First-principles data

crystal, symmetry, case, functional, remark, result
(112̄0) MgPbSe₂ surface, #160, film thickness 12.0 Å, LDA, doubtful: it includes the strain energy of another functional's geometry, surface energy 0.5 J/m²
TiN (titanium(III) nitride), -, "Ti-site Sb (SbTi), 1 of 27 replaced", WC, -, density of states within about 0.4 eV of the Fermi level 0.397 states/eV per atom
CsRbPb₂Br₆, #123, -, HSE06, -, volume 42 Å³ per atom
(100) CsGaH₄ surface, #62, film thickness 14.8 Å, vdW-DF-cx, doubtful: it includes the strain energy of another functional's geometry, surface energy 0.2 J/m²
LaZrTaN₃, #11, "N-site P (PN) (4-fold site), 1 of 12 replaced", PBEsol, -, substitution energy 2.5 eV
Mg3CuAl3Ge2, P-62m, -, PBEsol, -, density of states within about 0.2 eV of the Fermi level 0.313 states/eV per atom; shear modulus (Hill average) 43.56 GPa; Young's modulus (Hill average) 109.3 GPa; elastic constant C11 140.3 GPa; elastic constant C12 49.81 GPa; elastic constant C13 36.78 GPa
(100) LaInOSe₂ surface, #129, film thickness 4.1 Å, HSE06, -, ionization energy 5.9 eV
LiAlSe₂ (lithium aluminum diselenide), #122, "(110) surface, film thickness 4.1 Å", HSEsol, -, electron affinity 2.9 eV
CoPd₁₂In₃, #123, "neutral missing Pd atom (VPd) (site 5 of 5), 32-atom supercell, referenced to the pure elements", r2SCAN, doubtful: it includes the strain energy of another functional's geometry, formation energy 0.9 eV
(100) Ba₄PI₅ surface, #12, film thickness 10.1 Å, LDA, -, electron affinity 3.2 eV
(001) YRu₄P₂ surface, #136, film thickness 5.6 Å, HSE06, -, work function 4.4 eV
NbAu4, -, "(0001) film, about 12 Å thick ({111} on the underlying cubic axes), with Hg for the outermost Au", HSE06, -, theoretical band gap 0.0 eV
La₃IrPt₂, #12, "Pt-site Fe (FePt) (site 1 of 2), 1 of 12 replaced", r2SCAN, -, lattice constant a 13.85 Å; lattice constant b 4.611 Å; lattice constant c 9.820 Å; mean distance from the doped site to its 8 nearest neighbours 2.956 Å; change in volume per atom 0.022 %
Cr₃CoTe₄Br₄, #1, -, rVV10, -, magnetic moment 0.8 μB per atom
GaAl₂B₂N₅, #44, -, TM, doubtful: it includes the strain energy of another functional's geometry, formation energy -0.9 eV per atom
(010) monoclinic Ba₂BiSbO₆ surface, -, film thickness 9.0 Å, BEEF-vdW, doubtful: it includes the strain energy of another functional's geometry, surface energy 1.0 J/m²